DFT-PBEsol gives perovskite SrTiO3:Ba (4 Ba_Sr per 8 f.u.) (one quasi-random cell, (001) film at -2% biaxial strain, space group P42mc, pseudocubic axes a ≤ b) (remark: the same calculation in r2SCAN+rVV10 missed its lab check; for one orientation of the dopants; the cell is polar, so this may be a frozen ferroelectric's response; r2SCAN+rVV10 missed a lab check of how strain shifts anatase's soft mode; omits the quantum motion that keeps real SrTiO3 non-polar) a soft TO mode frequency for E ∥ a of 145 cm^-1, a frequency of the soft mode polarized along b of 145 cm^-1, a soft-mode frequency along the c axis of 153 cm^-1, a ratio of the soft-mode dielectric strength to the ionic permittivity along a of 0.17, a Δε_soft/ε_ion along b of 0.17 and a soft-mode fraction of the ionic dielectric constant along c of 0.12.

DFT (LDA) gives rutile TiO2 with 4 Ge for Ti in 8 formula units (one quasi-random cell, stress-free, space group Cm, the ideal rutile cell's axes a ≤ b) (remark: the same calculation in r2SCAN+rVV10 missed its lab check; the cell is polar, so this may be a frozen ferroelectric's response; undoped rutile TiO2 comes out much too soft) a soft TO mode frequency for E ∥ a of 76 cm^-1, a frequency of the soft mode polarized along b of 76 cm^-1, a soft-mode frequency along the c axis of 171 cm^-1, a ratio of the soft-mode dielectric strength to the ionic permittivity along a of 0.27, a Δε_soft/ε_ion along b of 0.27 and a soft-mode fraction of the ionic dielectric constant along c of 0.15.

r²SCAN+rVV10 gives a rutile TiO2 supercell (16 formula units) with 1 Al and 1 P substituting for Ti atoms (most stable ordering identified (P1), optimized at zero stress, undistorted rutile axes labeled so that a ≤ b) (remark: this method missed its lab check; the rutile cell can't hold a distortion that may lower it; the cell is polar, so this may be a frozen ferroelectric's response; undoped rutile TiO2 comes out much too soft) a soft TO mode frequency for E ∥ a of 67 cm^-1, a frequency of the soft mode polarized along b of 67 cm^-1, a soft-mode frequency along the c axis of 67 cm^-1, a ratio of the soft-mode dielectric strength to the ionic permittivity along a of 0.30, a Δε_soft/ε_ion along b of 0.15 and a soft-mode fraction of the ionic dielectric constant along c of 0.34.

DFT (LDA) gives perovskite SrTiO3:Hf (1 Hf_Ti per 4 f.u.) (P1 phase, (110) film, biaxial strain of +2%, a ≤ b in pseudocubic notation) (remark: the same calculation in r2SCAN+rVV10 missed its lab check; for one orientation of the dopants; the cell is polar, so this may be a frozen ferroelectric's response; r2SCAN+rVV10 missed a lab check of how strain shifts anatase's soft mode; omits the quantum motion that keeps real SrTiO3 non-polar) a soft TO mode frequency for E ∥ a of 50 cm^-1, a frequency of the soft mode polarized along b of 95 cm^-1, a soft-mode frequency along the c axis of 159 cm^-1, a ratio of the soft-mode dielectric strength to the ionic permittivity along a of 0.29, a Δε_soft/ε_ion along b of 0.17 and a soft-mode fraction of the ionic dielectric constant along c of 0.12.